r2SCAN run on (111) Rh7Tm4Ge6 surface (Im-3m) finished: adsorption energy of whole CH4 in r2SCAN = -0.24 eV
r2SCAN+rVV10 run on RhSiTe (P21/c) finished: formation energy = -0.56 eV per atom
r2SCAN run on CoLi3N2 (Ibam) finished: largest atomic moment = 1.87 μB, magnetisation = 0.00 T, lead of parallel spins over the best other order = -167 meV per magnetic atom
DD-r2SCANH with spin-orbit coupling run on ordered LiTa0.5Nb0.5O3 (R3) finished: calculated band gap = 5.77 eV
r2SCAN run on Nb6SiSb (Pm-3), oxygen interstitial defect finished: change of the cell's net moment with one O atom added = 0.00 μB
r2SCAN+rVV10 run on Sn5In2Ru8Ta3BaCs (Pmmm) finished: elongation of the equilibrium shape = 1.01, flatness of the equilibrium shape = 8.81, share of the equilibrium shape on its main form of face = 82 %, mean surface energy of the equilibrium shape = 0.36 J/m², sphericity of the equilibrium shape = 0.46
r2SCAN run on (112) RhYO3 surface (Pnma), on: cation (remark: with the H2O split) finished: adsorption energy of H2O on a metal or metalloid ion = -2.66 eV, adsorption energy of H2O on a metal or metalloid ion less that of NH3 = -0.74 eV
HSE06 run on beryllium sulfide (BeS) (R3m) finished: calculated band gap = 4.72 eV; vs experiment: BeS (F-43m): band gap 5.5 eV